1. methylated amorphous SiO2 (a model of SiOCH), with 2.8 Si-CH3 and 1.4 OH per nm², carrying the product of O-H* + Ru(EtCp)(dmpd) → O-Ru(EtCp)* + Hdmpd, reaction Ru(EtCp)* + H2 → RuH(EtCp)* + H* (with that H on an atom that held the fragment), 1.45 nm² cell, gas at 10 Pa: transition-state theory on r²SCAN+rVV10 (remark: not checked against measurements; one patch of a glass that a learned potential made; the precursor's own reaction is doubtful; the slab may have a lower form) Arrhenius activation energy for reaction from the adsorbed state (250 °C) 0.91 eV, log10(A / s⁻¹) for the reaction from the adsorbed state at 250 °C 13.1, log10 of the first-order rate constant for reaction of the adsorbed species, in s⁻¹, at 250 °C 4.4, lg(rf / s⁻¹) per site, reverse reaction excluded, T = 250 °C -1.9
2. β-phase Si3N4 (0001) facet with areal densities [Si-H] = 6.0 nm⁻² and [NH] = 6.0 nm⁻², reaction Si-H* + BuSH → Si-SBu* + H2 (BuSH = butanethiol), 1.50 nm² cell, gas at 10 Pa: transition-state theory on optB88-vdW//r²SCAN+rVV10 (remark: r2SCAN+rVV10 missed its lab check on sticking probabilities) Arrhenius activation energy for reaction from the adsorbed state (250 °C) 2.02 eV, log10 of the first-order rate constant for reaction of the adsorbed species, in s⁻¹, at 250 °C -7.9, log10 of the reverse rate constant in s⁻¹ at 250 °C -11.6, log10 of the reaction probability per surface collision at 250 °C -19.1
3. amorphous Al2O3 with 7.2 OH/nm², reaction [C2H5O]* + Mo(CO)6 → [C2H5O]Mo(CO)5* + CO at a full inhibitor layer of ethanol (bound by EtOH + OH* → C2H5O* + H2O; 5.4 per nm²), less one molecule per cell,, 1.11 nm² cell, gas at 10 Pa: transition-state theory on r²SCAN+rVV10 (remark: not checked against measurements; one patch of a glass that a learned potential made; the slab has a lower form; with estimated vibrations) Arrhenius activation energy for reaction from the adsorbed state (250 °C) 1.83 eV, log10(A / s⁻¹) for the reaction from the adsorbed state at 250 °C 13.1, log10 of the first-order rate constant for reaction of the adsorbed species, in s⁻¹, at 250 °C -4.5, log10 of the reverse rate constant in s⁻¹ at 250 °C 7.3, log10 of the reaction probability per surface collision at 250 °C -15.6
4. clean (0001) surface of ruthenium, reaction Ru(EtCp)2 → C14H17Ru* + H* (by C-H scission; Ru(EtCp)2 = bis(ethylcyclopentadienyl)ruthenium) at a full inhibitor layer of butanoic acid (bound by nPrCOOH → C4H7O2* + ½ H2; 6.3 per nm²), 1.57 nm² cell, gas at 10 Pa: transition-state theory on optB88-vdW//r²SCAN+rVV10 (remark: not checked against measurements; a structure isn't fully relaxed; from a constrained structure, not a true saddle; the inhibitors move aside, over an unknown barrier; with estimated vibrations) Arrhenius activation energy for reaction from the adsorbed state (250 °C) 4.29 eV, log10 of the first-order rate constant for reaction of the adsorbed species, in s⁻¹, at 250 °C -28.5, log10 of the reaction probability per surface collision at 250 °C -40.7
5. clean (110) surface of tungsten, reaction AlEt3 → C6H14Al* + H* (by C-H scission; AlEt3 = triethylaluminium), 1.13 nm² cell, gas at 10 Pa: transition-state theory on optB88-vdW//r²SCAN+rVV10 (remark: r2SCAN+rVV10 missed its lab check on sticking probabilities; a lower path may exist; a lower, reacted state exists; with estimated vibrations) Arrhenius activation energy for reaction from the adsorbed state (250 °C) 0.35 eV, log10 of the first-order rate constant for reaction of the adsorbed species, in s⁻¹, at 250 °C 9.4, log10 of the reverse rate constant in s⁻¹ at 250 °C 3.7, log10 of the reaction probability per surface collision at 250 °C 0.0
6. amorphous HfO2 with 6.7 OH/nm², reaction OH* + iPrOH → OiPr* + H2O (iPrOH = isopropanol), 1.19 nm² cell, gas at 10 Pa: transition-state theory on ωB97M-V//r²SCAN+rVV10 (remark: r2SCAN+rVV10 missed its lab check on sticking probabilities; one patch of a glass that a learned potential made) Arrhenius activation energy for reaction from the adsorbed state (250 °C) 0.60 eV, log10 of the first-order rate constant for reaction of the adsorbed species, in s⁻¹, at 250 °C 7.0, log10 of the reverse rate constant in s⁻¹ at 250 °C 8.9, log10 of the reaction probability per surface collision at 250 °C -0.5